Crystal  Space group  Case  Theory  Remark  E_vac − E_CBM [eV]  expt.
Sc2Te3  Immm  (011) surface, ending in Te over Sc, Te and Sc, from the bulk band edges  r²SCAN+rVV10  -  4.80  -
BaCaFeF7  P2/c  (010) surface, ending in half a plane of F over 2 F, from the bulk band edges  HSE06  -  4.38  -
tetragonal BeCdP4Si2  No. 82  (001)-oriented surface, half a layer of P termination above CdSi, from the bulk band edges  HSE06  -  4.06  -
zinc-blende aluminum arsenide  No. 216  (110)-oriented surface, AlAs termination above AlAs, from the bulk band edges  HSE06  -  3.69  AlAs (F-43m): electron affinity 3.5 eV (300 K)
monoclinic O9Sr3W2  No. 15  (10-2)-oriented surface, O termination above O, from the bulk band edges  HSE06  -  3.48  -
monoclinic CrGa2MoO6  No. 15  (001)-oriented surface, 3 O termination above Ga, from the bulk band edges  r²SCAN+U  -  3.28  -
SrFe3O(PO4)3  P21/m  (001) surface, ending in O over O and 2 O, from the bulk band edges  r²SCAN+U  -  6.29  -
Ca2FeN2  C2/m  (20-1) surface, ending in Ca over CaN2, from the bulk band edges  r2SCAN  -  1.49  -
cubic Ba4P4Ti  No. 218  (100)-oriented surface, 2 Ba termination above 2 P (out of Ba4P2), Ti, Ba4P2, 2 Ba, 2 P, 4 P, 2 Ba, 3 Ti, 2 Ba and 6 P, from the bulk band edges  HSE06  -  0.90  -
orthorhombic Tl2MnF5·H2O  No. 63  (110)-oriented surface, half a layer of Tl termination above O, from the bulk band edges  HSE06  -  3.42  -
rhombohedral Mg4Se5Zn  No. 160  (01-120)-oriented surface, Mg4Se5Zn termination above Mg4Se5Zn, from the bulk band edges  HSE06  -  3.54  -
monoclinic Cu6S8Se4Sn3Zn3  No. 8  (010)-oriented surface, Zn3Sn3Se4S2 termination above Cu6S6, from the bulk band edges  r2SCAN  -  5.16  -
LaSb3O9  Cmcm  (001) surface, ending in half a plane of LaO over O, from the bulk band edges  r2SCAN  -  2.96  -
orthorhombic MoO7Y3  No. 20  (001)-oriented surface, Y2O3 termination above 2 O, from the bulk band edges  r²SCAN+U  -  2.49  -
monoclinic P7Pb  No. 14  (011)-oriented surface, P termination above Pb, from the bulk band edges  HSE06  -  3.44  -
orthorhombic BaMgPSbSr  No. 36  (130)-oriented surface, Sr termination above Mg, from the bulk band edges  r²SCAN+rVV10  -  2.13  -
triclinic Hf3O8Zr  No. 1  (10-1)-oriented surface, 2 O termination above O and Zr, from the bulk band edges  HSE06  -  1.17  -
MgZn3Se4  P-43m  (110) surface, ending in MgZnSe2 over Zn2Se2, from the bulk band edges  HSE06  -  3.70  -
monoclinic Ba2F4O3W  No. 9  (010)-oriented surface, BaO termination above F, from the bulk band edges  HSE06  -  3.29  -
monoclinic Ag2In2S3Se  No. 5  (110)-oriented surface, Ag termination above S and Ag, from the bulk band edges  HSE06  -  4.94  -
β-K2SO4-type dicesium zinc tetrachloride  -  (001)-oriented surface, Cs termination above 2 Cl, from the bulk band edges  HSE06  -  0.96  -
cristobalite-like germanium diselenide  No. 122  (110)-oriented surface, half a layer of GeSe2 termination above GeSe2, from the bulk band edges  HSE06  -  4.05  -
triclinic Nd2(C2O4)3·6H2O  No. 2  (01-1)-oriented surface, half a layer of C2H4 termination above O, from the bulk band edges  r²SCAN+rVV10  4f levels left out  2.33  -
triclinic Ag3F12Sb  No. 2  (001)-oriented surface, half a layer of F termination above F and F, from the bulk band edges  HSE06  -  7.12  -
monoclinic FeMnO6Si2  No. 15  (110)-oriented surface, O termination above Mn, from the bulk band edges  r²SCAN+U  -  3.15  -
Ba3Cu2O5  Immm  (114) surface, ending in Cu over BaO, from the bulk band edges  HSE06  -  2.53  -
C7H9Cl4Hg2NO  P-1  (100) surface, ending in H2Cl over CCl, H, C, C, N and Hg2C3H3, from the bulk band edges  HSE06  -  3.60  -
tetragonal AgCa2FeO3Se  No. 129  (102)-oriented surface, half a layer of O termination above Fe, half a layer of O and Ca, from the bulk band edges  HSE06  -  2.42  -
tetragonal As4MgSn2Zn  No. 82  (101)-oriented surface, half a layer of As termination above Zn, As and Sn, from the bulk band edges  r²SCAN+rVV10  -  4.27  -
triclinic AsCaO3  No. 2  (10-1)-oriented surface, As termination above O, from the bulk band edges  r2SCAN  -  1.55  -
triclinic C5H10N7NaO2  No. 2  (101)-oriented surface, H (out of NaH) termination above O (out of H2O), 2 H (out of H2O), N, CN, Na (out of NaH) and N, from the bulk band edges  HSE06  -  0.66  -
trigonal Ba3MnO9Sn2  No. 164  (10-10)-oriented surface, half a layer of O termination above BaSnO, 2 O and BaSnO, from the bulk band edges  HSE06  -  5.24  -